According to r2SCAN, a (211)-oriented surface of W-phase YMgZn2 has a vacuum work function of 3.5 eV.
According to r2SCAN, a (10-11)-oriented surface of CaCd2Sb2 (P-3m1) has a valence band maximum below the vacuum level of 4.1 eV.
At the r2SCAN level, a (201)-oriented surface of Sc3ZrN4 (Cmmm) shows a surface energy σ of 1.4 J m⁻².
According to HSE06, alpha-lithium aluminate has a calculated E_gap of 8.4 eV.
At the phonons alone in r²SCAN, at 300 K level, Ni6Zn5Al (P2/m) shows a r2SCAN electron mean free path at 300 K, including any spin-orbit correction of 25.6 nm and a resistivity due to electron-phonon scattering at 300 K of 4.46 micro-ohm cm.
According to time-dependent r²SCAN, LiAlSi (F-43m) has a main peak position of the TDDFT energy-loss function of 14.9 eV.
According to Boltzmann equation in r²SCAN+rVV10, with Hf's mass set to 47.9, hafnium trisulfide (HfS3) (P21/m) (temperature: 300, mass of: Hf, mass: 47.9) has a wave-like tunneling fraction of the lattice thermal conductivity at 300 K from the Boltzmann transport equation in r2SCAN with the mass of one element altered of 1.00 %, a 4-phonon to total scattering rate ratio τ_4ph⁻¹/τ_tot⁻¹ for heat-carrying modes with one element's mass rescaled (phonon BTE, r2SCAN, 300 K) of 9.0 %, a κ-weighted median phonon MFP at 300 K with mass substitution on one element (Boltzmann transport, r2SCAN meta-GGA) of 58.4 nm, a BTE-calculated LTC along the a axis at 300 K using r2SCAN with one element assigned a different mass of 12.99 W m-1 K-1, a b-axis lattice thermal conductivity at 300 K (BTE, r2SCAN) with the atomic mass of one element changed of 22.75 W m-1 K-1 and a κph ∥ c (300 K, phonon BTE, DFT-r2SCAN, modified mass for one element) of 2.16 W m-1 K-1.
At the r²SCAN+U, with HSE06's ε∞ level, Ca2V3O8 (C2/m) shows a wavenumber of the highest vibrational mode at the Brillouin zone center with TO–LO splitting of 849 cm^-1 and a maximum refractive index n over all polarization directions of 2.23.
At the r2SCAN level, ScZrN2 (R-3m) (spin-orbit: if heavy) shows a minimum over directions of the phonon-limited resistivity ρ at 300 K (r2SCAN, with SOC correction if any) of 13.16 micro-ohm cm, a maximum-to-minimum directional resistivity ratio from r2SCAN with any spin-orbit coupling correction of 1.07, an electron-phonon resistivity at 77 K in the Ziman approximation of 0.74 micro-ohm cm, a temperature coefficient of the phonon-limited resistivity at 300 K (r2SCAN, with any spin-orbit correction) of 0.475 % per K, a τ_Drude (300 K, r2SCAN, SOC-corrected where applicable) of 8.5 fs and a r²SCAN intraband plasma frequency with spin-orbit coupling correction, if any of 6.55 eV.
At the the bands' velocities (r²SCAN, with PBEsol's spin-orbit correction) level, Zr6NiBi2 (P-62m) shows a r²SCAN intraband plasma frequency with spin-orbit coupling correction, if any of 3.02 eV.
According to r2SCAN, VCrB4 (P6/mmm) has a modulus of rigidity of 215 GPa and a modulus of elasticity of 503 GPa.
At the r2SCAN level, magnesium silicide (Mg2Si) (Fm-3m) shows a density of 2.00 g/cm³, an E_hull (compound itself excluded from the hull) of -85 meV atom⁻¹ and an E_coh of 2.90 eV atom⁻¹. In experiments on it, the density is 1.94 g/cm³ (fluorite, 293 K).
According to r²SCANh, LiNb2O5 (P21/c) has a net magnetic moment μ of 0.0 μ_B/atom.
According to r2SCAN, a (001)-oriented surface of Zn2SiS4 (I-4) has a surface energy σ of 0.6 J m⁻².
According to r2SCAN, SrRh12B6 (R-3m) has a density of 9.57 g/cm³, an E_hull (compound itself excluded from the hull) of 14 meV atom⁻¹, an E_coh of 5.85 eV atom⁻¹ and a density of states at the Fermi energy of 0.77 per eV per atom.
According to r²SCAN+rVV10, Mg4TeSe3 (Pmn21) has a density of 3.46 g/cm³, an E_hull (compound itself excluded from the hull) of 22 meV atom⁻¹ and an E_coh of 3.57 eV atom⁻¹.